{"formula": "polar orthorhombic (Pca2_1) HfO2, La on 3.12% of cation sites, Y on 3.12% of cation sites, compensating O vacancies on 1.56% of O sites", "case": "0 GPa, one Hf30LaYO63 quasirandom supercell, spatially uniform +P to −P switching, cross-plane oxygen motion through Pbcm", "xc": "r²SCAN", "remark": "not checked against measurements", "energy barrier to polarisation reversal, ΔE_b [meV per formula unit]": 165.4, "energy of the switched state referenced to the as-built state, dopants staying on the same sites [meV per formula unit]": -3.9, "spontaneous polarization P_s (half the switched charge along c) [μC cm⁻²]": 67.6}
{"formula": "Ba-doped polar orthorhombic HfO2 (Pca2₁) with Ba on 6.25% of cation sites and charge-compensating vacancies on 3.12% of O sites", "case": "(001) film under 0% biaxial strain, one quasirandom Hf30Ba2O62 supercell, lowest of the unconstrained polarization-reversal paths found, 32 f.u. reversed", "xc": "LDA", "remark": "not checked against measurements", "energy barrier to polarisation reversal, ΔE_b [meV per formula unit]": 24.6}
{"formula": "orthorhombic (oIII, Pca2_1) ZrO2 with 3.12% of its oxygen sites left vacant without charge compensation", "case": "(111) film, 0% biaxial strain, Zr32O62 supercell, uniform polarization reversal via the tetragonal phase", "xc": "r²SCAN", "remark": "not checked against measurements", "energy barrier to polarisation reversal, ΔE_b [meV per formula unit]": 42.7, "energy of the switched state referenced to the as-built state, dopants staying on the same sites [meV per formula unit]": 0.1, "spontaneous polarization P_s (half the switched charge along c) [μC cm⁻²]": 53.7}
{"formula": "polar orthorhombic (Pca21) HfO2 with Sc on 6.25% of the cation sites and H on 3.12% of the anion sites", "case": "0 GPa, one Hf30Sc2O62H2 quasirandom supercell, spatially uniform +P to −P switching, cross-plane oxygen motion through Pbcm", "xc": "PBEsol", "remark": "not checked against measurements", "energy barrier to polarisation reversal, ΔE_b [meV per formula unit]": 159.2, "energy of the switched state referenced to the as-built state, dopants staying on the same sites [meV per formula unit]": -0.1, "spontaneous polarization P_s (half the switched charge along c) [μC cm⁻²]": 66.5}
{"formula": "wurtzite Al0.75Sc0.25N co-doped with Zn (2.08% of cation sites) and Zr (2.08% of cation sites)", "case": "fully relaxed, one Al34Sc12ZrZnN48 SQS, uniform switching through the layered hexagonal (P6_3/mmc) structure", "xc": "r²SCAN", "remark": "not checked against measurements", "energy barrier to polarisation reversal, ΔE_b [meV per formula unit]": 124.8, "energy of the switched state referenced to the as-built state, dopants staying on the same sites [meV per formula unit]": 6.6, "spontaneous polarization P_s (half the switched charge along c) [μC cm⁻²]": 115.8}
{"formula": "Ca-doped polar orthorhombic Hf0.5Zr0.5O2 (Pca2₁) with Ca on 6.25% of cation sites and charge-compensating vacancies on 3.12% of O sites", "case": "(111) film, +2% biaxial strain, Hf15Zr15Ca2O62 SQS cell, homogeneous polarization switching with polar and spacer layers interchanged", "xc": "HSE06 on r²SCAN+rVV10 geometries", "remark": "not checked against measurements", "energy barrier to polarisation reversal, ΔE_b [meV per formula unit]": 33.1}
{"formula": "polar orthorhombic (Pca21) ZrO2 with Sr on 6.25% of the cation sites and W on 6.25% of the cation sites", "case": "stress-free, one quasi-random Zr28Sr2W2O64 cell, uniform polarization reversal through the tetragonal structure", "xc": "r²SCAN+rVV10", "remark": "not checked against measurements; probably an upper bound", "energy barrier to polarisation reversal, ΔE_b [meV per formula unit]": 13.4}
{"formula": "wurtzite GaN co-doped with Li (8.33% of cation sites) and Zr (16.7% of cation sites)", "case": "fully relaxed, one Ga36Zr8Li4N48 SQS, uniform switching through the layered hexagonal (P6_3/mmc) structure", "xc": "r²SCAN+rVV10", "remark": "not checked against measurements", "energy barrier to polarisation reversal, ΔE_b [meV per formula unit]": 261.6, "energy of the switched state referenced to the as-built state, dopants staying on the same sites [meV per formula unit]": 3.0, "spontaneous polarization P_s (half the switched charge along c) [μC cm⁻²]": 121.6}
{"formula": "wurtzite Al0.67Sc0.33N with Zn on 8.33% of the cation sites and Hf on 8.33% of the cation sites", "case": "stress-free, one quasi-random Al24Sc16Hf4Zn4N48 cell, lowest unconstrained path found for polarization reversal in 48 formula units", "xc": "r²SCAN+rVV10", "remark": "not checked against measurements", "energy barrier to polarisation reversal, ΔE_b [meV per formula unit]": 38.4}
{"formula": "Y,Ta-codoped polar orthorhombic HfO2 (Pca2₁) with 6.25% Y and 6.25% Ta on the cation sites", "case": "(001) thin film, in-plane biaxial strain 0%, one Hf28Y2Ta2O64 quasirandom supercell, homogeneous ferroelectric switching with the path passing through the tetragonal polymorph", "xc": "r²SCAN+rVV10", "remark": "not checked against measurements", "energy barrier to polarisation reversal, ΔE_b [meV per formula unit]": 72.2, "energy of the switched state referenced to the as-built state, dopants staying on the same sites [meV per formula unit]": -3.6, "spontaneous polarization P_s (half the switched charge along c) [μC cm⁻²]": 53.4}
{"formula": "wurtzite GaN co-doped with Zn (8.33% of cation sites) and Hf (8.33% of cation sites)", "case": "(0001) film under +2% biaxial strain, one quasirandom Ga40Zn4Hf4N48 supercell, lowest of the unconstrained polarization-reversal paths found, 48 f.u. reversed", "xc": "LDA", "remark": "not checked against measurements; a harder search found a lower structure", "energy barrier to polarisation reversal, ΔE_b [meV per formula unit]": 99.6}
{"formula": "anion-substituted wurtzite AlN with 2.08 C and 2.08 O atoms per 100 anion sites", "case": "stress: 0, cell: Al48CN46O, polarization reversal path: lowest found without constraints, formula units switched: 48", "xc": "HSE06 on r²SCAN+rVV10 geometries", "remark": "not checked against measurements", "energy barrier to polarisation reversal, ΔE_b [meV per formula unit]": 77.1}
{"formula": "wurtzite AlN co-doped with Ca (8.33% of cation sites) and Ti (8.33% of cation sites)", "case": "(0001) layer under equibiaxial strain of -1%, one Al40Ca4Ti4N48 special quasi-random cell, domain-wall-free polarity inversion through the h-BN-like layered structure", "xc": "PBEsol", "remark": "not checked against measurements", "energy barrier to polarisation reversal, ΔE_b [meV per formula unit]": 396.2, "energy of the switched state referenced to the as-built state, dopants staying on the same sites [meV per formula unit]": 13.4, "spontaneous polarization P_s (half the switched charge along c) [μC cm⁻²]": 130.8}
{"formula": "Hf0.5Zr0.5O2, polar orthorhombic phase (Pca21)", "case": "(101) thin film, in-plane biaxial strain -1%, one Hf16Zr16O64 quasirandom supercell, homogeneous ferroelectric switching with the path passing through the tetragonal polymorph", "xc": "r²SCAN+rVV10", "remark": "not checked against measurements", "energy barrier to polarisation reversal, ΔE_b [meV per formula unit]": 66.9, "spontaneous polarization P_s (half the switched charge along c) [μC cm⁻²]": 56.2, "P_s (⊥ film plane) [μC cm⁻²]": 40.8}
{"formula": "wurtzite AlN co-doped with B (4.17% of cation sites) and Lu (4.17% of cation sites)", "case": "unstressed, one Al44B2Lu2N48 SQS, +P to −P along the lowest unconstrained path located, 48 f.u. switched", "xc": "r²SCAN", "remark": "not checked against measurements", "energy barrier to polarisation reversal, ΔE_b [meV per formula unit]": 76.7}
{"formula": "La,P-codoped polar orthorhombic HfO2 (Pca2₁) with 3.12% La and 3.12% P on the cation sites", "case": "stress-free, single Hf30LaPO64 special quasirandom structure, collective polarization reversal through the nonpolar tetragonal intermediate", "xc": "r²SCAN", "remark": "not checked against measurements; the tetragonal structure is distorted", "energy barrier to polarisation reversal, ΔE_b [meV per formula unit]": 36.0, "energy of the switched state referenced to the as-built state, dopants staying on the same sites [meV per formula unit]": -13.1, "spontaneous polarization P_s (half the switched charge along c) [μC cm⁻²]": 44.4}